amorphous Ga-Zn oxide (Ga:Zn = 2:1), O atom (bonded to 2 Ga and 1 Zn; 2.88 Å from the defect) at interstitial H (charge -1; as H on metal; nearest metals Ga at 1.6 Å, Ga at 2.7 Å, Zn at 2.8 Å, Zn at 3.0 Å and Ga at 3.0 Å) by DFT-r2SCAN (remark: such values missed their lab check; a learned potential made the glass; usually not the lowest form at this charge; includes a lasting rearrangement of the glass) => C_Q(¹⁷O) -3.41 MHz, asymmetry parameter of the nuclear quadrupole interaction 0.67